crystal & case & method & remark & solution energy of La taking up hexagonal La2O3 and HF and giving off monoclinic ZrO2 and H2O [eV per La] & vacuum-level step change abs(ΔE_vac(doped) − ΔE_vac(undoped)) [eV] \\
\hline
m-ZrO2 (001) slab in vacuum (P21/c, 6 cation layers) & 2 × 1 lateral supercell, no passivation, La_Zr ×1 and F_O ×1 per 54 Å² cell, dopants in the mid-slab layers & r2SCAN+rVV10 & not checked against measurements & -0.786 & 0.00 \\